Calculated properties

PBEsol ΔSCF on r2SCAN+rVV10 geometries run on Mo(110), with half a layer of O in threefold hollows (2×1), N atom (in C6H18N3Ti; bonded to 2 C and Ti; one of 2 alike) of the adsorbed product of the step Ti(NMe2)4 → Ti(NMe2)3* + NMe2*, coverage 0.89 per nm² (remark: not checked against measurements; the product may have lower forms) finished: ΔBE(N 1s) relative to N bound to 2 C and Ti in TDMAT vapor, with the surface's pre-adsorption work function φ added = 0.12 eV
DFT-r2SCAN run on amorphous In-Ga-Zn oxide (In:Ga:Zn = 1:3:6), O atom (bonded to 1 Ga and 3 Zn; 3.74 Å from the defect) at interstitial H (charge +1; as a hydroxyl; nearest metals Ga at 2.3 Å, Zn at 2.5 Å, In at 2.6 Å, In at 2.9 Å and Ga at 2.9 Å) (remark: not checked against measurements; a learned potential made the glass; without the cell's charged background, about 0.2 eV higher per unit of positive charge; with the core hole its sign may differ) finished: initial-state ΔBE(O 1s) vs. the O mean in the defect-free film = 0.13 eV, initial-state O 1s core-level binding energy shift relative to the same atom in the defect-free structure = -0.10 eV
r2SCAN+rVV10 run on clean (-111) facet of m-HfO2, reaction Hf(acac)4* + 4 H* (on O) → Hf vacancy holding 4 H + Hf(acac)4(g) at a top Hf atom (originally bonded to 6 O), 1.31 nm² cell (remark: not checked against measurements; a state may be metastable; crowded by its periodic images) finished: desorption energy of the volatile etch product = 3.64 eV
rev-vdW-DF2//r2SCAN+rVV10 run on bare W(110) surface, reaction [S]* + Mo(PhEt)2 → [S]Mo(PhEt)* + PhEt (Mo(PhEt)2 = bis(ethylbenzene)molybdenum) at a full inhibitor layer of butanethiol (bound by BuSH → C4H9* + S* + ½ H2; 2.7 per nm²), 1.48 nm² cell (remark: not checked against measurements; a structure isn't fully relaxed; from a constrained structure, not a true saddle) finished: saddle-point energy relative to the isolated reactants = 1.67 eV
r2SCAN + T-matrix and Boltzmann transport run on zinc-blende GeSi, Ca incorporated on the Si sublattice (Ca_Si), ordered model, neutral, Ca relaxed off the site, 1e20 defects/cm³ (remark: this method missed its lab check; rough, as its electronic state depends on the k-points; the real, disordered material conducts heat much less well; rough, as an atom is too loosely held to be harmonic; sensitive to a small gap between the defect's levels) finished: κL (300 K, defect mass perturbation only) = 123 W/(m K), lattice thermal conductivity κL at 300 K including only the force-constant perturbation of the defect = 29.1 W/(m K)
r2SCAN ΔSCF on r2SCAN+rVV10 geometries run on Ru(0001), with a quarter layer of O in hcp hollows (2×2), C atom (in C7H9; bonded to 3 C, and to Ru of the surface) of the adsorbed product of the step Ru(EtCp)2 → Ru(EtCp)* + EtCp*, coverage 0.99 per nm² (remark: not checked against measurements; the product may have lower forms) finished: core-level C 1s binding-energy shift (relative to C bonded to 3 C and Ru in gaseous Ru(EtCp)2, after adding the adsorbate-free surface's work function) = -0.44 eV, initial-state part of the C 1s shift (relative to C bonded to 3 C and Ru in gaseous Ru(EtCp)2, after adding the adsorbate-free surface's work function) = 1.94 eV, final-state (screening) part of the C 1s shift (relative to C bonded to 3 C and Ru in gaseous Ru(EtCp)2, after adding the adsorbate-free surface's work function) = -2.38 eV
RPBE//r2SCAN+rVV10 run on clean (100)-oriented TiN surface, benzenethiol adsorbed, 1.16 nm² cell (remark: not checked against measurements) finished: non-dissociative adsorption energy (negative if bound) = 0.31 eV
a collision-limit estimate on ωB97M-V//PBE0-D3(BJ) run on the gas-phase reaction MnCl3 → MnCl2 + Cl (remark: not checked against measurements) finished: maximum possible log10 k∞ at 200 °C, k∞ in s⁻¹ = -2.2, maximum possible log10 k∞ at 300 °C, k∞ in s⁻¹ = 0.9, maximum possible log10 k∞ at 400 °C, k∞ in s⁻¹ = 3.0
DFT-PBEsol run on perovskite (SrTiO3)_8 cell with 1 O missing and Sr occupying 1 of the Ti positions, lowest arrangement found, stress-free, space group P1, pseudocubic axes a ≤ b ≤ c (remark: not checked against measurements; omits the quantum motion that keeps real SrTiO3 non-polar; includes local shifts around the defects) finished: mean Ti polar displacement ⟨ua⟩ = 0.134 Å, average Ti polar off-centering along b = 0.096 Å, average polar shift of Ti in the c direction = 0.102 Å
B3LYP-D4/C-PCM run on second transition state for cleavage of the Ge–O bond in the GeO2 cluster model Ge(OH)3-OGe(OH)3 by HF2⁻ in water, 3 further explicit waters, etchant at 1 mol/L, associative path; at this point: H transfer finished: length of the Ge–O bond to the leaving group = 1.945 Å, imag. freq. (abs. value) = 374 cm⁻¹
DFT-PBEsol run on CrB-type niobium monoboride in Cmcm, r2SCAN structure, axes c < a < b finished: ρ₀λ product along a (constant mean free path approximation) = 18.7 ×10⁻¹⁶ Ω m², ρλ along the b axis at constant λ = 12.8 ×10⁻¹⁶ Ω m², resistivity–mean free path product for transport along c, constant-λ approximation = 12.4 ×10⁻¹⁶ Ω m², resistivity scaling figure of merit ρλ (constant-λ approximation, from orientation-averaged σ) = 14.1 ×10⁻¹⁶ Ω m²
DFT (LDA) run on Y/V co-doped tetragonal ZrO2 (P42/nmc) with 9.38% Y and 9.38% V on the cation sites, stress-free, one quasi-random Zr26Y3V3O64 cell (remark: not checked against measurements) finished: shortest cell edge in the pseudocubic setting = 5.044 Å, intermediate pseudo-cubic cell parameter = 5.072 Å, largest pseudocubic lattice parameter = 5.120 Å